| formula | space group | case | functional | result |
|---|---|---|---|---|
| Ba3LaSi8 | Cmmm | - | SevenNet-l3i5 (machine-learned potential) | bulk modulus B$_0$ 59 GPa |
| Ce2MnN2Cl2 | I4/mmm | +3% uniaxial strain along [001] | GGA-PBEsol | a-axis lattice constant 3.719 Å; unit-cell parameter c 16.60 Å; crystallographic density D$_x$ 6.281 g/cc; mean NN distance 2.369 Å; shortest center-to-vertex distance in the N coordination polyhedron 1.859 Å; distance from nitrogen to the furthest atom in its first coordination sphere 1.859 Å |
| BiSb3Te6 | Cm | - | PBE+D3(BJ) | V/N 31.3 Å³ per atom |
| HgMg$_5$Se$_5$Te | #156 | - | PET-OMat-S (machine-learned potential) | V/N 28.8 Å³ per atom |